Simulation summary

CsHF (space group C2/m)
functional: DFT (r2SCAN)
E_form: -1.9 eV atom⁻¹

CdMg3S2Te2 (space group Pm, monoclinic)
functional: hybrid DFT (HSE06)
remark: without LO-TO splitting
ω_max(Γ): 347 cm⁻¹

Cd2SiS4 (space group I-42m, tetragonal)
functional: SevenNet-0+D3(BJ) (machine-learned potential)
cell volume per atom: 24 Å3/atom

CdLu2SiO6 (space group R-3)
functional: DFT (r2SCAN)
minimum optical phonon frequency ω_min at the Γ point (imaginary modes negative): 109.8 cm⁻¹
average electronic part of the relative permittivity: 4.032
direction-averaged n(0): 2.008
linear birefringence (e-ray index minus o-ray index): -0.099